Computed values

Crystal  Case  Functional  Remark  Result
a free-standing (101) film of 12 cation layers cut from monoclinic (P21/c) Hf0.5Zr0.5O2  Hf and Zr in alternate planes, bare  r²SCAN+rVV10  this method missed its lab check  deviation of the cation interplanar spacing d_1,2 from its bulk value (planes indexed from the surface, averaged over the two film surfaces) -25.5 %; deviation of the cation interplanar spacing d_2,3 from its bulk value (planes indexed from the surface, averaged over the two film surfaces) 15.9 %; deviation of the cation interplanar spacing d_3,4 from its bulk value (planes indexed from the surface, averaged over the two film surfaces) -3.5 %; deviation of the cation interplanar spacing d_4,5 from its bulk value (planes indexed from the surface, averaged over the two film surfaces) 1.8 %; deviation of the cation interplanar spacing d_5,6 from its bulk value (planes indexed from the surface, averaged over the two film surfaces) -0.4 %; deviation of the cation interplanar spacing d_6,7 from its bulk value (planes indexed from the surface, averaged over the two film surfaces) 0.7 %
vacuum-separated HfO2 (101) slab containing 8 cation planes and constructed from the non-centrosymmetric orthorhombic structure (space group Pca2_1)  polar axis [001], F-substituted surfaces, 3 O per 36 Å² on each face exchanged for 2 F apiece  r²SCAN+rVV10  not checked against measurements; it may have no barrier to the lower form; only metastable  cation interlayer relaxation Δd_1,2 vs. bulk (counted from the P+ surface) -1.6 %; cation interlayer relaxation Δd_2,3 vs. bulk (counted from the P+ surface) 7.4 %; cation interlayer relaxation Δd_3,4 vs. bulk (counted from the P+ surface) -1.3 %; cation interlayer relaxation Δd_4,5 vs. bulk (counted from the P+ surface) 0.3 %; cation interlayer relaxation Δd_5,6 vs. bulk (counted from the P+ surface) 5.8 %; cation interlayer relaxation Δd_6,7 vs. bulk (counted from the P+ surface) 4.7 %
freestanding ZrO2 membrane with (110) faces and 6 cation layers, derived from the tetragonal P42/nmc polymorph  O exchanged for NH on both surfaces at 2 per 26 Å² each, indexed to lattice parameters 3.6, 3.6 and 5.2 Å  r²SCAN+rVV10  not checked against measurements; it may have no barrier to the lower form; only metastable  deviation of the cation interplanar spacing d_1,2 from its bulk value (planes indexed from the surface, averaged over the two film surfaces) -4.4 %; deviation of the cation interplanar spacing d_2,3 from its bulk value (planes indexed from the surface, averaged over the two film surfaces) 1.3 %; deviation of the cation interplanar spacing d_3,4 from its bulk value (planes indexed from the surface, averaged over the two film surfaces) 0.2 %